{"compound": "AsGe2Te6", "space_group": "C2/c", "system": "P in an interstitial position", "method": "r2SCAN+rVV10", "remark": "with the framework broken", "P–host binding energy for a single guest atom [eV]": -0.31}
{"compound": "Cs3I7In2", "space_group": "I4/mmm", "method": "r2SCANh", "magnetic moment [Bohr magnetons per atom]": 0.0}